When CaBi₂ (001) (space group Cmcm, no. 63) (t_film = 11.3 Å) is calculated with PBEsol+D3(BJ), the density of states within about 0.2 eV of the Fermi level is 0.668 states/eV per atom.
We ran DFT (PBE) on a (010)-oriented slab of PdNiSi₂ (around 11 Å in thickness, indices relative to the ordered structure's axes) and found that its density of states within about 0.2 eV of the Fermi level is 0.366 states/eV per atom.
We ran DFT (r2SCAN) on AgCu₆ (001) (space group C2/m, no. 12) (t_film = 17.2 Å) and found that its density of states within about 0.2 eV of the Fermi level is 0.306 states/eV per atom.
We ran DFT (PBEsol) on Li₃InGa (112̄0) (space group R3m, no. 160) (t_film = 4.5 Å) and found that its density of states within about 0.2 eV of the Fermi level is 0.343 states/eV per atom.
When Ti₂Mo₂CN (100) (space group Imm2, no. 44) (t_film = 6.3 Å) is calculated with DFT (PBEsol), the density of states within about 0.2 eV of the Fermi level is 0.927 states/eV per atom.
We ran DFT (PBE) on rock-salt CdSe (remark: doubtful) and found that its density of states within about 0.2 eV of the Fermi level is 0.182 states/eV per atom.
We ran BLYP on Cu₃Sn (0001) (space group P6₃/mmc, no. 194) (t_film = 8.4 Å) and found that its density of states within about 0.2 eV of the Fermi level is 0.283 states/eV per atom.
When B27 TiSi (001) (t_film = 9.9 Å) is calculated with DFT (PBEsol), the density of states within about 0.2 eV of the Fermi level is 0.842 states/eV per atom.
We ran DFT (r2SCAN) on the (100) surface of Ag2PdSn (space group Pmmn) (7.0 Å film) and found that its density of states within about 0.2 eV of the Fermi level is 0.399 states/eV per atom.
When LaPd₂Ge₂ (100) (space group I4/mmm, no. 139) (t_film = 6.5 Å) is calculated with DFT (r2SCAN), the density of states within about 0.2 eV of the Fermi level is 0.824 states/eV per atom.
When a (001)-oriented slab of MnP (thickness ≈ 9 Å, B substituted for the outermost P) is calculated with DFT (PBE), the density of states within about 0.2 eV of the Fermi level is 0.771 states/eV per atom, the spin polarisation near the Fermi level is -29.87 % and the largest spin moment on one atom is 2.055 μB.
When PtGe₂ (010) (space group Pnnm, no. 58) (t_film = 12.4 Å) is calculated with revPBE, the density of states within about 0.2 eV of the Fermi level is 0.425 states/eV per atom.
We ran r²SCAN+rVV10 on a (100)-oriented slab of LaCuAl₃ (~8 Å thick) and found that its density of states within about 0.2 eV of the Fermi level is 0.563 states/eV per atom.
We ran DFT (PBE) on NiSi₂ (111) (space group Fm3̄m, no. 225) (t_film = 9.3 Å) and found that its density of states within about 0.2 eV of the Fermi level is 0.336 states/eV per atom.
We ran DFT (PBE) on TiMoN (100) (space group I4̄m2, no. 119) (t_film = 4.2 Å) and found that its density of states within about 0.2 eV of the Fermi level is 0.698 states/eV per atom.
When NbNi₂Al (110) (space group Fm3̄m, no. 225) (t_film = 6.3 Å) is calculated with DFT (r2SCAN), the density of states within about 0.2 eV of the Fermi level is 0.877 states/eV per atom.
When a (101̄0)-oriented slab of SnCu (thickness ≈ 7 Å, Al substituted for the outermost Sn) is calculated with optB88-vdW, the density of states within about 0.2 eV of the Fermi level is 0.392 states/eV per atom.
When V₂CN (110) (space group P4/mmm, no. 123) (t_film = 10.3 Å) is calculated with DFT (r2SCAN), the density of states within about 0.2 eV of the Fermi level is 0.680 states/eV per atom.
We ran WC on a (111) film of Al3Ag (about 9 Å thick, with Sn for the outermost Ag) (remark: doubtful) and found that its density of states within about 0.2 eV of the Fermi level is 0.543 states/eV per atom.
We ran DFT (PBE) on NbV (100) (space group Cmmm, no. 65) (t_film = 4.8 Å) and found that its density of states within about 0.2 eV of the Fermi level is 1.057 states/eV per atom.
When the (110) surface of Ta (space group Im-3m) (7.0 Å film) is calculated with DFT (LDA), the density of states within about 0.2 eV of the Fermi level is 1.290 states/eV per atom.
When GdPt₃ (space group Pm3̄m, no. 221) is calculated with DFT (r2SCAN), the density of states within about 0.2 eV of the Fermi level is 0.642 states/eV per atom, the mean Fermi velocity is 4.276 10⁵ m/s, the spin polarisation near the Fermi level is 0.78 % and the largest spin moment on one atom is 7.005 μB.
We ran PBE+D3(BJ) on Li₅Al₄ (101̄0) (space group P3̄m1, no. 164) (t_film = 15.4 Å) and found that its density of states within about 0.2 eV of the Fermi level is 0.271 states/eV per atom.
When IrGe (space group Pnma, no. 62) is calculated with WC, the density of states within about 0.2 eV of the Fermi level is 0.536 states/eV per atom.
We ran DFT (PBEsol) on Li₂Au₅ (100) (space group C2/m, no. 12) (t_film = 14.0 Å) and found that its density of states within about 0.2 eV of the Fermi level is 0.275 states/eV per atom.
When L12 MnNi3 (space group Pm-3m) is calculated with DFT (PBEsol), the density of states within about 0.2 eV of the Fermi level is 1.063 states/eV per atom, the spin polarisation near the Fermi level is 8.38 % and the largest spin moment on one atom is 2.992 μB. As measured, it has an ordered moment of 3.18 μB (powder, for Mn, ordered, W = 0.905, neutron diffraction).
We ran PBE+D3(BJ) on a sheet of Mo4ReS10 (space group Cm) (2 layers) and found that its density of states within about 0.2 eV of the Fermi level is 0.370 states/eV per atom.
When D011 NiAl₃ (010) (t_film = 3.7 Å) is calculated with DFT (r2SCAN), the density of states within about 0.2 eV of the Fermi level is 0.789 states/eV per atom.
When RbFe2Bi2 (space group I4/mmm) is calculated with DFT (PBEsol), the density of states within about 0.2 eV of the Fermi level is 0.472 states/eV per atom, the spin polarisation near the Fermi level is 10.88 % and the largest spin moment on one atom is 2.252 μB.
We ran DFT (LDA) on NbMoCr₂N₂ (110) (space group P4mm, no. 99) (t_film = 8.5 Å) (remark: doubtful) and found that its density of states within about 0.2 eV of the Fermi level is 0.695 states/eV per atom.
When PdNi₂ (space group P3̄m1, no. 164) is calculated with revPBE, the density of states within about 0.2 eV of the Fermi level is 1.675 states/eV per atom, the mean Fermi velocity is 2.502 10⁵ m/s, the spin polarisation near the Fermi level is -77.28 % and the largest spin moment on one atom is 0.751 μB.
When the (100) surface of Fe2Co5 (space group C2/m) (7.9 Å film) is calculated with DFT (PBE), the density of states within about 0.2 eV of the Fermi level is 1.194 states/eV per atom, the spin polarisation near the Fermi level is -72.71 % and the largest spin moment on one atom is 2.921 μB.